DFT results

YSc<sub>3</sub>(BO<sub>3</sub>)<sub>4</sub> (space group P-1, triclinic) / r²SCAN / 2p-projected electron count per O site in the occupied bands: 4.9 / mean energy of the filled oxygen 2p states measured from the valence band edge: -2.57 eV
Ti<sub>3</sub>V<sub>2</sub>Zn (space group P4/mmm, tetragonal) / r²SCAN / imaginary dielectric function ε<sub>2</sub> (interband only) at 3 eV: 19 / imaginary dielectric function ε<sub>2</sub> (interband only) at 5 eV: 7.3
La<sub>3</sub>PI<sub>3</sub> (space group I4<sub>1</sub>32, cubic) / r²SCAN+rVV10 / imaginary dielectric function ε<sub>2</sub> (interband only) at 3 eV: 3.1 / imaginary dielectric function ε<sub>2</sub> (interband only) at 5 eV: 5.3
YPtGa3 (space group I4mm) / r²SCAN / V<sub>zz</sub>(Y): 5.31 ×10²¹ V/m² / EFG asymmetry parameter η at the Y site: 0.00
Er<sub>2</sub>Al<sub>3</sub>Si<sub>2</sub> (space group C2/m, monoclinic) / r²SCAN / imaginary dielectric function ε<sub>2</sub> (interband only) at 3 eV: 21 / imaginary dielectric function ε<sub>2</sub> (interband only) at 5 eV: 8.9
CaLa2SiN (space group P4/mmm) / r²SCAN / V/N: 24.1 Å3/atom
HgC4N2H4Br2 (space group C2/m) / r²SCAN+rVV10 shifted to the HSE06 gap / static refractive index n(0): 1.95 / optical dielectric constant: 3.80 / index of refraction at 589 nm: 2.02 / optical birefringence (λ → ∞): 0.214 / Δn at 589 nm: 0.251 / Abbe's number: 17
BaPt<sub>5</sub>Ga<sub>2</sub> (space group Immm, orthorhombic) / r²SCAN / shortest Pt–Ga bond length: 2.44 angstrom / shortest Ba–Ga bond length: 3.31 angstrom
Ta5Ni4As4 (space group I4/m) / r²SCAN / average Bader volume of Ta: 14.8 Å3 / average Bader volume of Ni: 11.5 Å3 / average Bader volume of As: 16.6 Å3
Mg3RhAu2 (space group P4/mmm) / r²SCAN / ρλ along the worst axis: 12.7 ×10⁻¹⁶ Ω m²
BaMnF<sub>6</sub> (space group R-3, rhombohedral) / r²SCAN+U / shortest Mn–F bond length: 1.81 angstrom / shortest Ba–F bond length: 2.70 angstrom
Pd<sub>8</sub>Pt<sub>2</sub>Ga (space group C2/m, monoclinic) / r²SCAN / V<sub>zz</sub>(Ga): -0.88 ×10²¹ V/m² / EFG asymmetry parameter η at the Ga site: 0.04 / unsigned quadrupole coupling constant (QCC) of Ga: 3.65 MHz / highest Ga NQR frequency: 1.83 MHz
LaCuGa<sub>3</sub> (space group I-4m2, tetragonal) / r²SCAN / imaginary dielectric function ε<sub>2</sub> (interband only) at 3 eV: 16 / imaginary dielectric function ε<sub>2</sub> (interband only) at 5 eV: 8.9
ZrTi<sub>7</sub>N<sub>8</sub> (space group Fm-3m, cubic) / r²SCAN / average Bader volume of Zr: 10.3 Å3 / average Bader volume of Ti: 7.9 Å3 / average Bader volume of N: 11.5 Å3
FrLaMnSe<sub>3</sub> (space group Cmcm, orthorhombic) / r²SCAN+rVV10 / mean energy of the filled selenium 4p states measured from the valence band edge: -1.72 eV
NiCu<sub>6</sub>Ga (space group I4/mmm, tetragonal) / r²SCAN / plasma frequency: 6.98 eV / rms band velocity at the Fermi level: 7.84 ×10⁵ m/s / ρλ: 8.30 ×10⁻¹⁶ Ω m² / ω<sub>p</sub>,min: 6.09 eV / ħω_p (max): 7.38 eV / product of resistivity and electron mean free path along the most favourable axis: 7.64 ×10⁻¹⁶ Ω m²